Task: estimate the r2SCAN meta-GGA result for an O atom (bonded to 1 In and 2 Ga; 3.49 Å from the defect) at interstitial H (charge -1; as a hydroxyl; nearest metals Ga at 2.4 Å, Zn at 2.6 Å, In at 2.8 Å, Ga at 3.1 Å and Zn at 3.3 Å) in InGaZnO4 (amorphous) (remark: not checked against measurements; a learned potential made the glass; metals trap two of the electrons, and in HSE06 such forms are almost never as stable as charge +1; includes a lasting rearrangement of the glass; without the cell's charged background, about 0.2 eV higher per unit of positive charge; with the core hole its sign may differ).
Answer: initial-state ΔBE(O 1s) vs. the O mean in the defect-free film 0.43 eV and O 1s binding energy shift without final-state effects, relative to the same atom in the absence of the defect 0.14 eV

Task: estimate the transition-state theory on PBE0-D3(BJ) result for the gas-phase reaction Ti(NiPr2)4 → Ti(NHiPr)(NiPr2)3 + propene (remark: not checked against measurements).
Answer: log10 of the high-pressure-limit rate constant in s⁻¹ at 200 °C -16.7, log10 of the high-pressure-limit rate constant in s⁻¹ at 300 °C -11.4 and log10 of the high-pressure-limit rate constant in s⁻¹ at 400 °C -7.6